{"compound": "non-crystalline Ga-Zn oxide of metal composition Ga:Zn = 1:2", "system": "Zn atom (bonded to 4 O; 2.35 Å from the defect) at an O vacancy with one H 3.9 Å away (charge -1; as H on metal; the missing O was bonded to 4 Zn; the metals nearest to the vacant site are Zn at 1.6 Å, Zn at 1.8 Å, Zn at 1.9 Å, Zn at 2.1 Å and Zn at 2.9 Å)", "method": "LAK on r²SCAN geometries", "remark": "such values missed their lab check; a learned potential made the glass; it may ionize in a larger cell; metals trap two of the electrons, and in HSE06 such forms are almost never as stable as charge +1", "quadrupole coupling C_Q of ⁶⁷Zn [MHz]": 30.1}
{"compound": "non-crystalline In-Zn oxide of metal composition In:Zn = 1:3", "system": "Zn atom (bonded to 4 O at 1.94 to 2.04 Å), non-defective cell, melt-quench realization 5", "method": "LAK on r²SCAN geometries", "remark": "such values missed their lab check; a learned potential made the glass; the sign means little, as η is near 1", "quadrupole coupling C_Q of ⁶⁷Zn [MHz]": 13.3}
{"compound": "non-crystalline In-Zn oxide of metal composition In:Zn = 1:5", "system": "Zn atom (bonded to 4 O; 3.38 Å from the defect) at interstitial H (charge -1; as H on metal; nearest metals Zn at 1.6 Å, In at 1.9 Å, Zn at 2.2 Å, Zn at 3.1 Å and In at 3.2 Å)", "method": "LAK on r²SCAN geometries", "remark": "such values missed their lab check; a learned potential made the glass; usually not the lowest form at this charge; includes a lasting rearrangement of the glass", "quadrupole coupling C_Q of ⁶⁷Zn [MHz]": 26.9}
{"compound": "non-crystalline In-Zn oxide of metal composition In:Zn = 1:2", "system": "Zn atom (bonded to 4 O; to 5 O without the defect; 3.25 Å from the defect) at interstitial H (charge -1; as a hydroxyl; nearest metals Zn at 2.7 Å, In at 2.7 Å, Zn at 2.8 Å, Zn at 3.1 Å and Zn at 3.1 Å)", "method": "r2SCAN", "remark": "such values missed their lab check; a learned potential made the glass; it may ionize in a larger cell; metals trap two of the electrons, and in HSE06 such forms are almost never as stable as charge +1; includes a lasting rearrangement of the glass", "quadrupole coupling C_Q of ⁶⁷Zn [MHz]": 34.2, "field-gradient asymmetry η": 0.31}